Simulation summary

H-passivated Si(110), reaction CH3(g) + H* → CH4(g) (abstraction by a radical) at a surface Si atom, 1.25 nm² cell by r²SCAN+rVV10 (remark: its k-points omit Γ, so the gap may be too wide) => post-reaction slab LUMO (vs. vacuum, any volatile product removed) -3.86 eV
amorphous SiO2 with 4.1 OH per nm², etch step (*O)SiF3 + HBr(g) → *OH + SiBrF3(g) (HBr breaking the last Si-O back bond; once the site has reacted with 2 HF), at the Si that starts bonded to F at 1.56, F at 1.57, F at 1.57 and O at 1.60 Å, whose 1.60 Å bond breaks, 1.45 nm² cell by HSE06-D3(BJ)//r²SCAN+rVV10 (remark: one patch of a glass that a learned potential made; one site of one small amorphous model; the surface is metastable, as it has a lower form) => E_LUMO of the reacted slab (E_vac = 0, any gas product removed) -1.58 eV